First-principles data

formula	symmetry	method	remark	result
InBi₂S₄I	No. 12	r2SCAN meta-GGA	-	theoretical direct gap Eg,dir 1.694 eV
TlGeVCl₆	No. 149	LC-ωPBE	doubtful: the run may have ended in a false, metastable or unconverged electronic or spin state	theoretical largest energy gap near the Fermi level 4.426 eV; theoretical occupied-unoccupied gap 4.426 eV; highest spin magnetic moment among all atomic sites 2.393 Bohr magnetons